Simulation summary

Ga₂AsSb(110) with a Pd overlayer
functional: r²SCAN
interfacial energy per unit area (γ_int): -2.10 J/m²

Cd₂SeTe(110) with a ScSi overlayer
functional: r²SCAN
interfacial energy per unit area (γ_int): -0.520 J/m²

Si(001) with a Zr₂Si overlayer
functional: r²SCAN
interfacial energy per unit area (γ_int): 0.677 J/m²

PtGe2 on Si(001)
functional: r²SCAN
interfacial energy per unit area (γ_int): 0.454 J/m²

BAs(110) with a Ca overlayer
functional: r²SCAN
interfacial energy per unit area (γ_int): -2.79 J/m²

ZnSe(001) with a Ni overlayer
functional: r²SCAN
interfacial energy per unit area (γ_int): 1.44 J/m²

V on InAlAs2(110)
functional: r²SCAN
interfacial energy per unit area (γ_int): 0.462 J/m²

Au on BeTe(110)
functional: r²SCAN
interfacial energy per unit area (γ_int): 0.877 J/m²